Simulation summary

Na5SiP3 (P21/c) / r2SCAN / ΔE_f: -0.55 eV atom⁻¹
La6TeBr8 (R-3) / r2SCAN+rVV10 / ΔE_f: -1.85 eV atom⁻¹
MgPd9Al2 (P4/mmm) / r2SCAN / ΔE_f: -0.55 eV atom⁻¹
VRu2Pt (P4/mmm) / r2SCAN / ΔE_f: -0.32 eV atom⁻¹
Ba11Bi10 (I4/mmm) / r2SCAN+rVV10 / ΔE_f: -1.13 eV atom⁻¹
HgZrF6 (Fm-3m) / r2SCAN / ΔE_f: -3.08 eV atom⁻¹
Li3GeF7 (Cm) / r2SCAN / ΔE_f: -2.93 eV atom⁻¹
Ba2Ag8S7 (Pmn21) / r2SCAN / ΔE_f: -0.69 eV atom⁻¹
YAl8 (Pnma) / r2SCAN / ΔE_f: -0.13 eV atom⁻¹
Rb3Mn2InCl9 (P-3m1) / r2SCAN+U+rVV10 / ΔE_f: -1.80 eV atom⁻¹
K2TiTeSe2 (Cmcm) / r2SCAN+rVV10 / ΔE_f: -1.34 eV atom⁻¹
K3IrO3 (P63/mmc) / r2SCAN / ΔE_f: -1.24 eV atom⁻¹
La6RhP2S3 (C2/m) / r2SCAN+rVV10 / ΔE_f: -1.95 eV atom⁻¹
Cs2Ce2PaS6 (C2/m) / r2SCAN+rVV10 / ΔE_f: -2.07 eV atom⁻¹
CaSc4In5 (P4/mmm) / r2SCAN / ΔE_f: -0.52 eV atom⁻¹
CsSrFeF6 (Imma) / r2SCAN+U / ΔE_f: -3.29 eV atom⁻¹